Simulation summary

C40 NbSi2, (11-21) surface plane by DFT (r2SCAN) -> surface energy σ 2.04 J m⁻²
LaFeGe3 (space group I4mm), (111) surface plane by DFT (r2SCAN) -> surface energy σ 1.07 J m⁻²
beta-NaFeO2-type LiInSe2, (011) surface plane by r²SCAN+rVV10 -> surface energy σ 0.57 J m⁻²
ScRh4Si2 (space group Pnma), (111) surface by DFT (r2SCAN) -> surface energy σ 2.17 J m⁻²
Lu2Ge2O7 (space group C2/m), (110) surface plane by DFT (r2SCAN) -> surface energy σ 1.06 J m⁻²
Tb5Se6 (space group C2/m), (010) surface plane by r²SCAN+rVV10 -> surface energy σ 0.68 J m⁻²
Cu5S4 (space group I-42m), (112) surface plane by DFT (r2SCAN) -> surface energy σ 0.47 J m⁻²
Y2ZnSe4 (space group Fd-3m), (100) surface by DFT (r2SCAN) (remark: may be polar) -> surface energy σ 0.64 J m⁻²